DFT results

Crystal	Space group	Functional	Debye temperature Θ<sub>D</sub> from the average sound velocity [K]
Bi1 Li1 O1 Se1	P4/nmm	rVV10	265.8
Hf1 Na1 S2	R-3m	PBEsol	329.4